Simulation summary

We ran rev-vdW-DF2 on the reaction HfCp2Cl* → HfCp2* + Cl* on Si-terminated HfSi(210) (axes b < c < a) and found that its breaking Hf-Cl bond distance at the TS is 3.58 angstrom, its ν_imag of the transition state (magnitude, slab frozen) is 60 cm⁻¹, its Q_ads^TS (Bader, net) is -0.21 e and its change in forward activation energy on including zero-point energy is 0.02 eV.